| Compound | Case | Method | Remark | Result |
|---|---|---|---|---|
| AbbA BaaB stacking of GaSe-type Ga2SeTe (Te-Ga-Ga-Se from the bottom) on GaSe-type Ga2SeTe (Se-Ga-Ga-Te from the bottom) | sites lettered from the bottom, anions in capitals | rev-vdW-DF2 | not checked against measurements; sensitive to the choice of valence shells | interlayer distance between facing atomic planes 3.470 Å |
| Ga2Te3/Ga2Te3 bilayer with α-In2Se3-type layers, sixfold sides facing each other and stacking sequence AbBcA BaCcB | sites lettered from the bottom, anions in capitals | LDA | not checked against measurements; rough, as the gap is nearly or fully closed; a layer's own planes slip at some shifts, so it may keep its form only by symmetry | interlayer distance between facing atomic planes 2.905 Å; potential step (top vacuum minus bottom vacuum) 9.1 mV; interlayer shear phonon frequency with the layers treated as rigid 14.7 cm^-1; ω_LBM (rigid layers) 23.6 cm^-1; atom-averaged electrostatic potential of the upper layer minus that of the lower layer 0.7 mV |